Calculated properties

* C12H12S4 (space group P21/c, no. 14), 4 GPa: rVV10 (remark: without LO-TO splitting) top zone-centre optical mode 3055 cm⁻¹
* MnGeSb2O8 (space group Cmmm): PBEsol (remark: not the ground state; without LO-TO splitting) top zone-centre optical mode 685 cm⁻¹
* CaNa2Ge (space group Fm-3m, no. 225): PET-OMAD-S (machine-learned potential) (remark: without LO-TO splitting) top zone-centre optical mode 199 cm⁻¹
* TiCoN2 (space group P3m1, no. 156): PET-OMat-S (machine-learned potential) (remark: without LO-TO splitting) top zone-centre optical mode 633 cm⁻¹